{"compound": "gas-phase dissociation NBr3⁻ → NBr2⁻ (as loosely held pieces) + Br", "method": "ωB97M-V//ωB97X-D3(BJ)", "remark": "not checked against measurements", "dissociation energy D_0 [eV]": 1.24}
{"compound": "reaction MoOCl3⁺(g) → MoOCl2(g) + Cl⁺(g)", "method": "ωB97M-V//ωB97X-D3(BJ)", "remark": "not checked against measurements", "dissociation energy D_0 [eV]": 7.36}
{"compound": "gas-phase dissociation MeCN⁺ → CMe⁺ + N", "system": "parent molecule: acetonitrile", "method": "ωB97M-V//ωB97X-D3(BJ)", "remark": "not checked against measurements", "dissociation energy D_0 [eV]": 5.69}
{"compound": "BiBr2⁻ + Br dissociation channel of isolated BiBr3⁻", "method": "ωB97M-V//ωB97X-D3(BJ)", "remark": "not checked against measurements", "dissociation energy D_0 [eV]": 2.42}